Simulation summary

bare Cu(111), surface Cu atom (bonded to 9 Cu, and to As of the adsorbate; 0.1 Å above the adsorbate-free surface's top heavy atom) beside intact adsorbed As(NMe2)3, coverage 1.14 per nm² | r²SCAN on r²SCAN+rVV10 geometries | ground-state Bader charge of Cu -0.02 e | Q<sub>Bader</sub> of Cu (final state, incl. core-hole charge) 0.48 e